Relaxed structures from a DFT study of the Ga vacancy at the Ga core of the Lomer edge dislocation in GaAs (F-43m)

They can include metastable forms and reference structures, such as a clean host or a free molecule. Learned potentials proposed many of the starting structures, and made any amorphous part.

The defect in the dipole's cell (As280Ga279, charge +1), relaxed in r2SCAN:
559
Lattice="19.9079 -20.1493 -2.0116 19.9108 20.1493 1.9971 0 0 16.0337" pbc="T T T"
Ga 19.947 -18.004 -0.009
As 22.04 -16.564 -0.01
As 18.07 -16.513 -0.01
Ga 20.439 -12.253 -0.007
Ga 24.433 -12.286 -0.009
Ga 16.542 -12.147 -0.006
Ga 12.627 -11.982 -0.005
As 26.506 -10.878 -0.009
As 18.528 -10.758 -0.003
As 22.453 -10.817 -0.007
As 10.611 -10.676 0
As 14.635 -10.683 -0.002
Ga 8.632 -6.67 -0.003
Ga 12.602 -6.686 -0.003
Ga 16.485 -6.56 -0.011
Ga 20.394 -6.506 0.006
Ga 24.383 -6.468 -0.009
Ga 28.473 -6.376 -0.011
Ga 32.585 -6.376 -0.012
As 10.626 -5.364 0.008
As 6.734 -5.213 -0.007
As 14.485 -5.206 -0.012
As 18.379 -5.082 0.034
As 22.323 -5.032 -0.005
As 26.36 -4.974 -0.01
As 34.696 -4.974 -0.013
As 30.528 -4.852 -0.012
Ga 9.406 -1.206 -0.005
Ga 11.841 -1.153 -0.048
Ga 5.555 -0.811 -0.005
Ga 1.541 -0.739 -0.003
Ga 15.62 -0.749 -0.023
Ga 19.69 -0.743 -0.009
Ga 23.727 -0.697 -0.011
Ga 37.323 -0.697 -0.016
Ga 27.819 -0.62 -0.012
Ga 33.231 -0.62 -0.014
Ga 13.041 1.897 1.889
As 19.552 -19.403 1.995
Ga 18.288 -15.099 1.995
Ga 22.256 -15.142 1.995
As 20.324 -13.675 1.996
As 24.346 -13.741 1.993
As 16.472 -13.523 1.997
Ga 18.521 -9.356 1.996
Ga 22.46 -9.376 2
Ga 26.498 -9.388 1.993
Ga 10.612 -9.329 2
Ga 14.623 -9.337 2.001
As 8.609 -8.005 2.005
As 12.623 -8.015 2.006
As 16.564 -7.924 1.998
As 20.474 -7.913 2.01
As 24.461 -7.926 1.994
As 28.511 -7.873 1.992
Ga 10.626 -3.995 1.99
Ga 6.848 -3.847 1.996
Ga 14.377 -3.835 1.992
Ga 18.148 -3.604 1.993
Ga 22.128 -3.593 1.993
Ga 26.221 -3.517 1.992
Ga 34.831 -3.518 1.99
Ga 30.528 -3.359 1.991
As 8.795 -2.491 1.991
As 12.443 -2.463 1.961
As 5.122 -2.203 1.999
As 16.092 -2.181 1.974
As 20.044 -2.142 1.996
As 24.055 -2.115 1.993
As 36.992 -2.116 1.988
As 28.222 -2.021 1.992
As 32.828 -2.023 1.99
Ga 8.182 1.919 1.994
Ga 4.051 2.102 2.001
Ga 17.171 2.102 1.993
Ga 21.184 2.149 1.994
Ga 25.124 2.207 1.994
Ga 35.92 2.205 1.988
Ga 28.788 2.682 1.991
Ga 32.254 2.68 1.99
As 10.606 3.109 1.98
As 6.237 3.47 1.998
As 14.98 3.456 1.977
As 19.09 3.584 1.992
As 23.062 3.638 1.993
As 26.765 3.933 1.992
As 34.277 3.931 1.99
As 30.521 4.277 1.991
Ga 8.594 7.726 2.004
Ga 12.628 7.716 1.995
Ga 16.697 7.849 1.991
Ga 20.695 7.898 1.994
Ga 24.591 8.008 1.996
Ga 28.505 8.169 1.994
As 10.614 9.244 1.999
As 14.626 9.262 1.996
As 18.678 9.327 1.995
As 22.605 9.395 1.994
As 26.5 9.471 1.999
Ga 24.647 13.591 1.992
Ga 16.766 13.681 1.998
Ga 20.776 13.676 1.998
As 18.826 15.124 1.996
As 22.791 15.117 1.995
Ga 19.947 -18.004 3.999
As 22.041 -16.566 3.999
As 18.07 -16.514 3.999
Ga 24.434 -12.29 3.997
Ga 20.433 -12.249 3.999
Ga 16.541 -12.148 4
Ga 12.624 -11.982 4.001
As 26.506 -10.878 3.993
As 18.522 -10.752 4
As 22.455 -10.823 3.997
As 10.611 -10.673 4.002
As 14.634 -10.685 4.001
Ga 12.595 -6.658 4.001
Ga 8.643 -6.649 4.003
Ga 16.485 -6.548 4
Ga 20.36 -6.466 3.997
Ga 24.375 -6.464 3.995
Ga 28.468 -6.374 3.994
Ga 32.583 -6.376 3.993
As 10.626 -5.324 4.002
As 6.733 -5.206 4.003
As 14.493 -5.197 4.001
As 18.34 -5.02 3.998
As 22.312 -5.023 3.997
As 26.354 -4.972 3.995
As 34.695 -4.974 3.993
As 30.525 -4.852 3.994
Ga 9.398 -1.222 4.003
Ga 11.833 -1.209 4.002
Ga 5.554 -0.812 4.005
Ga 15.652 -0.806 4
Ga 1.539 -0.74 4.006
Ga 19.682 -0.732 3.999
Ga 23.723 -0.696 3.997
Ga 37.322 -0.698 3.993
Ga 27.816 -0.62 3.996
Ga 33.23 -0.62 3.994
As 7.75 0.542 4.004
As 13.472 0.56 4.001
As 3.675 0.699 4.006
As 17.542 0.697 3.999
As 21.58 0.748 3.998
As 25.618 0.818 3.998
As 35.427 0.817 3.992
As 29.278 1.344 3.995
As 31.765 1.343 3.994
Ga 10.617 4.624 4.003
Ga 6.404 4.911 4.004
Ga 14.809 4.89 4.001
Ga 18.875 5.006 4
Ga 22.843 5.053 3.999
Ga 26.674 5.305 3.997
Ga 34.368 5.302 3.995
Ga 30.521 5.575 3.996
As 8.581 6.213 4.003
As 12.643 6.209 4.002
As 16.778 6.395 4.001
As 20.805 6.474 4
As 24.659 6.63 3.999
As 28.511 6.835 3.998
As 32.531 6.834 3.996
Ga 10.618 10.749 4.003
Ga 14.641 10.752 4.001
Ga 18.682 10.774 4
Ga 22.61 10.792 3.998
Ga 26.515 10.824 4
As 16.677 12.218 4.001
As 20.667 12.247 3.999
As 24.565 12.224 3.998
As 12.631 12.275 4.002
Ga 22.984 16.531 3.998
Ga 19.013 16.556 4
As 21.094 18.005 3.998
As 19.553 -19.404 6.004
Ga 18.287 -15.1 6.003
Ga 22.253 -15.142 6.002
As 20.323 -13.674 6.001
As 24.343 -13.74 6.003
As 16.472 -13.524 6.004
Ga 18.52 -9.356 6.003
Ga 22.458 -9.373 5.993
Ga 26.496 -9.384 5.994
Ga 30.525 -9.396 5.996
Ga 10.612 -9.328 6.004
Ga 14.623 -9.336 6
As 8.61 -8.003 6.001
As 12.623 -8.014 5.997
As 16.564 -7.923 6.002
As 20.472 -7.911 5.986
As 24.459 -7.925 5.996
As 28.51 -7.87 5.997
Ga 10.626 -3.995 6.013
Ga 6.847 -3.847 6.01
Ga 14.378 -3.835 6.01
Ga 18.149 -3.605 6.004
Ga 22.129 -3.594 6.001
Ga 26.221 -3.518 5.999
Ga 34.831 -3.519 5.998
Ga 30.528 -3.359 5.998
As 8.795 -2.491 6.013
As 12.443 -2.463 6.043
As 5.121 -2.203 6.01
As 16.093 -2.181 6.025
As 20.045 -2.143 6.001
As 24.055 -2.115 6.001
As 36.992 -2.116 5.997
As 28.222 -2.022 5.999
As 32.828 -2.023 5.998
Ga 8.183 1.919 6.014
Ga 4.052 2.1 6.011
Ga 17.171 2.101 6.005
Ga 21.184 2.148 6.003
Ga 25.124 2.206 6.002
Ga 35.92 2.204 5.997
Ga 28.787 2.681 5.999
Ga 32.254 2.679 5.998
As 10.607 3.109 6.025
As 6.238 3.47 6.01
As 14.98 3.455 6.025
As 19.09 3.584 6.007
As 23.062 3.636 6.004
As 26.765 3.932 6.001
As 34.277 3.929 5.998
As 30.521 4.276 5.999
Ga 8.593 7.727 6.003
Ga 12.629 7.716 6.009
Ga 16.697 7.849 6.01
Ga 20.696 7.899 6.004
Ga 24.592 8.01 6.002
Ga 28.506 8.171 6
As 10.614 9.245 6.006
As 14.626 9.262 6.006
As 18.678 9.327 6.007
As 22.606 9.398 6.003
As 26.501 9.475 6.001
Ga 24.649 13.596 6
Ga 16.765 13.681 6.004
Ga 20.776 13.677 6.001
As 18.825 15.124 6.003
As 22.789 15.118 6.001
Ga 13.042 1.895 6.115
Ga 19.947 -18.004 8.008
As 22.037 -16.565 8.008
As 18.069 -16.514 8.008
Ga 20.436 -12.251 8.003
Ga 24.427 -12.28 8.001
Ga 16.541 -12.146 8.006
Ga 12.627 -11.982 8.007
As 26.496 -10.865 7.999
As 18.526 -10.756 8.002
As 22.449 -10.813 8
As 10.612 -10.675 8.005
As 14.634 -10.682 8.003
Ga 8.633 -6.669 8.009
Ga 12.602 -6.686 8.006
Ga 16.485 -6.56 8.012
Ga 20.393 -6.506 7.99
Ga 24.384 -6.469 8.002
Ga 28.472 -6.375 8.002
Ga 32.585 -6.376 8.002
As 10.627 -5.363 7.997
As 6.735 -5.212 8.014
As 14.485 -5.206 8.016
As 18.379 -5.081 7.964
As 22.323 -5.033 8.001
As 26.359 -4.974 8.002
As 34.696 -4.973 8.002
As 30.528 -4.852 8.002
Ga 9.407 -1.206 8.009
Ga 5.556 -0.812 8.015
Ga 1.541 -0.74 8.014
Ga 15.617 -0.749 8.021
Ga 19.69 -0.744 8.006
Ga 23.727 -0.698 8.006
Ga 37.323 -0.698 8.001
Ga 27.819 -0.621 8.004
Ga 33.231 -0.621 8.002
As 7.748 0.547 8.027
As 3.676 0.699 8.017
As 17.546 0.697 8.013
As 21.579 0.746 8.009
As 25.619 0.818 8.006
As 35.427 0.816 8.001
As 29.279 1.344 8.004
As 31.765 1.342 8.003
Ga 10.589 4.66 8.008
Ga 6.398 4.911 8.016
Ga 14.799 4.886 8.036
Ga 18.87 5.007 8.013
Ga 22.843 5.054 8.007
Ga 26.673 5.305 8.004
Ga 34.367 5.302 8.002
Ga 30.52 5.575 8.003
As 8.562 6.235 8.01
As 12.637 6.215 8.019
As 16.773 6.396 8.023
As 20.804 6.474 8.01
As 24.659 6.63 8.004
As 28.511 6.835 8.003
As 32.531 6.834 8.001
Ga 14.64 10.758 8.008
Ga 18.689 10.787 8.003
Ga 22.613 10.795 8.005
Ga 26.517 10.825 8.002
As 16.678 12.222 8.008
As 24.568 12.226 8.005
As 12.63 12.278 8.008
As 20.673 12.255 8.004
Ga 22.983 16.53 8.007
Ga 19.013 16.555 8.007
As 21.094 18.005 8.007
Ga 11.842 -1.152 8.051
As 13.454 0.623 8.292
As 16.197 -2.326 9.899
As 19.566 -19.406 10.012
Ga 18.285 -15.097 10.011
Ga 22.247 -15.138 10.01
As 20.319 -13.67 10.01
As 24.33 -13.727 10.009
As 16.471 -13.52 10.012
Ga 18.535 -9.371 10.007
Ga 22.463 -9.376 10.007
Ga 26.499 -9.384 10.008
Ga 30.524 -9.393 10.007
Ga 10.61 -9.342 10.011
Ga 14.627 -9.346 10.011
As 8.604 -8.023 10.006
As 12.623 -8.03 10.007
As 16.579 -7.945 10.004
As 20.479 -7.915 10.004
As 24.463 -7.926 10.008
As 28.511 -7.869 10.008
Ga 10.595 -4.079 10.023
Ga 6.842 -3.862 10.027
Ga 18.252 -3.725 9.975
Ga 22.155 -3.61 10.008
Ga 26.232 -3.522 10.008
Ga 34.834 -3.519 10.007
Ga 30.532 -3.361 10.007
As 8.816 -2.522 9.997
As 5.132 -2.204 10.022
As 20.068 -2.165 10.002
As 24.069 -2.119 10.008
As 36.996 -2.116 10.006
As 28.228 -2.022 10.008
As 32.831 -2.023 10.007
Ga 8.181 1.94 10.03
Ga 4.049 2.103 10.02
Ga 17.138 2.118 9.991
Ga 21.18 2.149 10.008
Ga 25.123 2.206 10.01
Ga 35.92 2.204 10.005
Ga 28.787 2.681 10.008
Ga 32.254 2.68 10.007
As 10.517 3.186 10.039
As 6.227 3.47 10.026
As 19.079 3.582 10.021
As 23.06 3.637 10.012
As 26.764 3.933 10.009
As 34.277 3.93 10.007
As 30.521 4.277 10.007
Ga 12.626 7.725 10.022
Ga 8.583 7.752 10.006
Ga 16.711 7.885 10.004
Ga 20.7 7.904 10.01
Ga 24.594 8.009 10.007
Ga 28.506 8.169 10.006
As 10.612 9.255 10.013
As 14.625 9.272 10.013
As 18.692 9.347 10.007
As 22.61 9.4 10.008
As 26.502 9.473 10.003
Ga 24.648 13.593 10.011
Ga 16.767 13.682 10.013
Ga 20.776 13.677 10.011
As 18.827 15.125 10.012
As 22.791 15.117 10.011
Ga 14.399 -3.888 10.057
As 12.414 -2.538 10.055
As 14.953 3.452 10.069
Ga 12.883 2.027 10.587
Ga 19.947 -18.003 12.015
As 22.037 -16.564 12.013
As 18.069 -16.512 12.015
Ga 20.436 -12.251 12.016
Ga 24.428 -12.281 12.016
Ga 16.543 -12.148 12.017
Ga 12.627 -11.983 12.018
As 26.497 -10.865 12.018
As 18.527 -10.755 12.017
As 22.45 -10.814 12.015
As 10.612 -10.677 12.019
As 14.636 -10.685 12.017
Ga 8.616 -6.705 12.02
Ga 12.595 -6.71 12.018
Ga 16.525 -6.601 12.018
Ga 20.4 -6.509 12.015
Ga 24.39 -6.473 12.015
Ga 28.474 -6.376 12.014
Ga 32.586 -6.376 12.012
As 10.608 -5.403 12.019
As 14.517 -5.275 12.019
As 6.73 -5.231 12.02
As 18.386 -5.081 12.016
As 22.33 -5.036 12.015
As 26.363 -4.975 12.013
As 34.697 -4.974 12.012
As 30.529 -4.853 12.012
Ga 9.463 -1.346 12.021
Ga 16.307 -1.256 12.016
As 12.033 -1.108 12.02
Ga 5.605 -0.815 12.022
Ga 19.745 -0.771 12.015
Ga 1.559 -0.741 12.023
Ga 23.741 -0.705 12.014
Ga 37.33 -0.698 12.01
Ga 27.824 -0.622 12.013
Ga 33.234 -0.62 12.011
As 7.856 0.506 12.021
As 3.71 0.692 12.023
As 17.572 0.731 12.016
As 21.599 0.751 12.015
As 25.625 0.819 12.015
As 35.432 0.816 12.009
As 29.281 1.345 12.013
As 31.767 1.343 12.011
Ga 10.521 4.72 12.018
Ga 6.381 4.925 12.02
Ga 14.879 4.96 12.017
Ga 18.88 5.023 12.016
Ga 22.848 5.057 12.014
Ga 26.676 5.306 12.012
Ga 34.367 5.303 12.01
Ga 30.522 5.577 12.011
As 12.643 6.218 12.018
As 8.529 6.279 12.02
As 16.817 6.458 12.017
As 20.814 6.481 12.015
As 24.664 6.634 12.012
As 28.513 6.838 12.011
As 32.531 6.836 12.01
Ga 14.642 10.76 12.018
Ga 18.687 10.787 12.017
Ga 22.61 10.791 12.014
Ga 26.509 10.812 12.009
As 16.678 12.224 12.018
As 24.564 12.219 12.012
As 12.631 12.279 12.019
As 20.672 12.254 12.016
Ga 22.988 16.528 12.017
Ga 19.017 16.555 12.017
As 21.101 18.005 12.017
Ga 12.885 2.026 13.457
As 19.553 -19.403 14.02
Ga 18.288 -15.098 14.02
Ga 22.253 -15.141 14.019
As 20.323 -13.673 14.02
As 24.342 -13.737 14.017
As 16.472 -13.521 14.022
Ga 18.535 -9.371 14.026
Ga 22.463 -9.377 14.022
Ga 26.499 -9.385 14.023
Ga 30.526 -9.397 14.019
Ga 10.61 -9.342 14.027
Ga 14.628 -9.346 14.024
As 8.604 -8.024 14.034
As 12.623 -8.031 14.03
As 16.579 -7.945 14.031
As 20.479 -7.915 14.027
As 24.463 -7.927 14.022
As 28.513 -7.871 14.019
Ga 10.594 -4.08 14.016
Ga 6.841 -3.863 14.014
Ga 14.399 -3.888 13.981
Ga 22.154 -3.609 14.021
Ga 26.231 -3.521 14.018
Ga 34.834 -3.519 14.016
Ga 30.532 -3.361 14.017
As 8.814 -2.523 14.043
As 12.413 -2.54 13.983
As 5.132 -2.204 14.022
As 20.068 -2.164 14.029
As 24.069 -2.119 14.021
As 36.996 -2.116 14.014
As 28.228 -2.022 14.018
As 32.831 -2.023 14.015
Ga 8.181 1.94 14.012
Ga 4.049 2.104 14.024
Ga 17.137 2.121 14.041
Ga 21.18 2.151 14.021
Ga 25.124 2.207 14.019
Ga 35.92 2.205 14.013
Ga 28.788 2.682 14.017
Ga 32.255 2.681 14.016
As 10.517 3.186 13.999
As 6.226 3.472 14.016
As 14.953 3.455 13.966
As 19.079 3.582 14.011
As 23.061 3.638 14.018
As 26.765 3.934 14.017
As 34.278 3.932 14.015
As 30.521 4.279 14.016
Ga 12.626 7.725 14.014
Ga 8.583 7.753 14.033
Ga 16.711 7.884 14.03
Ga 20.7 7.904 14.021
Ga 24.593 8.009 14.018
Ga 28.506 8.168 14.017
As 10.613 9.255 14.024
As 14.625 9.271 14.023
As 18.691 9.346 14.026
As 22.609 9.399 14.019
As 26.501 9.472 14.018
Ga 24.638 13.583 14.018
Ga 16.766 13.682 14.023
Ga 20.774 13.675 14.022
As 18.826 15.124 14.021
As 22.788 15.115 14.02
Ga 18.253 -3.725 14.056
As 16.197 -2.327 14.133
As 13.453 0.622 15.746
As 7.747 0.548 16.015
As 3.676 0.7 16.029
As 17.546 0.698 16.018
As 21.58 0.747 16.021
As 25.619 0.819 16.023
As 35.427 0.818 16.017
As 29.279 1.345 16.021
As 31.765 1.344 16.019
Ga 10.589 4.66 16.031
Ga 6.398 4.912 16.027
Ga 14.799 4.887 15.999
Ga 18.87 5.008 16.019
Ga 22.844 5.055 16.023
Ga 26.674 5.306 16.022
Ga 34.368 5.303 16.02
Ga 30.521 5.577 16.021
As 8.562 6.236 16.029
As 12.636 6.215 16.018
As 16.772 6.397 16.012
As 20.804 6.474 16.022
As 24.66 6.632 16.023
As 28.511 6.837 16.022
As 32.531 6.836 16.021
Ga 14.64 10.757 16.028
Ga 18.688 10.786 16.031
Ga 22.609 10.79 16.025
Ga 26.509 10.811 16.027
As 16.678 12.221 16.028
As 24.564 12.218 16.025
As 12.631 12.278 16.029
As 20.672 12.253 16.028
Ga 22.988 16.528 16.024
Ga 19.017 16.555 16.025
As 21.101 18.005 16.024
